First-principles data

## C4H6S4 (P21/c)
r²SCAN+rVV10 results
elastic stiffness C11: 21.1 GPa
elastic stiffness C12: 6.6 GPa
elastic stiffness C13: 3.7 GPa
elastic stiffness C22: 25.7 GPa
elastic stiffness C23: 8.8 GPa
elastic stiffness C33: 35.3 GPa